Q: What does DFT-r2SCAN give for the (102) omega-Al7Cu2Ru surface?
A: The electron work function is 4.25 eV.

Q: What does DFT-r2SCAN give for PtTl2F6 (space group P-3m1, trigonal)?
A: The magnetization M is 0.00 Bohr magnetons per atom.

Task: estimate the PBEsol+DMFT at 600 K, paramagnetic, with an assumed rate for phonons result for Mn2Cu3Sr4O4Se4 (space group Ibam, orthorhombic).
Answer: DMFT resistivity at 600 K 1763 uOhm cm

Task: estimate the DFT-r2SCAN result for clinohedrite (CaZnSiO4·H2O).
Answer: lattice contribution to the thermal conductivity along a at 300 K (Boltzmann transport, r2SCAN functional) 4.68 W/(m K), lattice contribution to the thermal conductivity along b at 300 K (Boltzmann transport, r2SCAN meta-GGA) 3.60 W/(m K), phonon thermal conductivity along the c axis at 300 K from r2SCAN Boltzmann transport calculations 4.96 W/(m K), phonon MFP at 50% of cumulative κL at 300 K from the Boltzmann transport equation with r2SCAN 41.0 nm, average lattice thermal conductivity κL at 300 K without isotope scattering (Boltzmann transport equation, r2SCAN) 4.46 W/(m K) and proportion of heat-carrying phonon scattering due to four-phonon interactions in an r2SCAN BTE calculation at 300 K 8.0 %

Q: What does DFT-r2SCAN give for the (213) BaTe2 surface (space group I4/mcm, tetragonal)?
A: The γ_surf is 0.45 J m⁻².

Task: estimate the Boltzmann equation in r2SCAN, with Sn's mass set to 72.6 result for Sn2ZrO6 (space group P-31m, trigonal) (temperature: 300, mass of: Sn, mass: 72.6).
Answer: directionally averaged κL at 300 K from the r2SCAN phonon BTE with one element's mass altered 18.23 W/(m K), maximum directional κL at 300 K from the r2SCAN phonon Boltzmann transport equation with one element's mass modified 18.53 W/(m K), lattice thermal conductivity along the least conductive direction at 300 K (BTE, r2SCAN, one element's atomic mass modified) 17.64 W/(m K), κL,max/κL,min at 300 K (r²SCAN, BTE, mass of one element modified) 1.05, isotopically pure average lattice thermal conductivity at 300 K (r2SCAN, BTE, one element's mass changed) 18.62 W/(m K) and r²SCAN BTE mode-averaged phonon linewidth normalized by frequency at 300 K with mass substitution on one element 1.10 %

Q: What does DFT-HSE06 give for MgCu2SiTe4 (space group I-42m, tetragonal)?
A: The theoretical energy gap is 1.64 eV.

Q: What does DFT-HSE06 give for TaTiGdO6 (space group P312, trigonal) (temperature: 300) (remark: without scattering by spins)?
A: The HSE06 BTE lattice thermal conductivity κL in the best-conducting direction at 300 K is 3.40 W/(m K), the direction-averaged LTC in the isotopically pure limit at 300 K (phonon BTE at the HSE06 level) is 3.05 W/(m K), the phonon thermal conductivity along a at 300 K from the BTE with HSE06 force constants is 3.40 W/(m K), the κL along b at 300 K (BTE, HSE06) is 3.40 W/(m K) and the lattice thermal conductivity along the c axis at 300 K (BTE, HSE06) is 2.32 W/(m K).

Task: estimate the Ziman's formula (on r2SCAN's electron-phonon coupling, with PBEsol's spin-orbit correction) result for AlHgSr (space group Imm2, orthorhombic).
Answer: relative increase in electron-phonon resistivity with temperature at 300 K in r²SCAN (spin-orbit correction included, if any) 0.355 % per K

Task: estimate the Boltzmann transport at a constant relaxation time (r2SCAN's bands fitted to HSE06's, with spin-orbit coupling) result for Pb2Bi2O2S3 (space group C2/m) (temperature: 900, bands: hse06, doping: 19).
Answer: p-type Seebeck coefficient S (10¹⁹ cm⁻³, 900 K, CRTA) 491 μV/K, hole conductivity effective mass at 900 K and a carrier concentration of 10¹⁹ cm⁻³ 0.90 mₑ, p-type complexity factor Nv*K* at 900 K and p = 10¹⁹ cm⁻³ 2.2, peak thermoelectric power factor (PF) for holes at 900 K with a constant relaxation time of 10 fs 47.3 μW/(cm K²), maximum p-type power factor along the best axis at 900 K (τ = 10 fs) 69.0 μW/(cm K²) and thermoelectric power factor (PF) anisotropy ratio, best/worst axis, with hole doping optimised for the best axis (T = 900 K) 3.5

Q: What does r2SCAN+rVV10 give for MgSbF5 (space group P-1, triclinic)?
A: The formation energy per atom is -3.02 eV per atom.

Task: estimate the DFT-r2SCAN result for Cu3Ca2Si5 (space group P-4m2, tetragonal).
Answer: density 4.16 g/cc, E_hull (compound itself excluded from the hull) 66 meV atom⁻¹, atomization energy per atom 4.26 eV per atom and electronic density of states at the Fermi level N(EF) 0.25 per eV per atom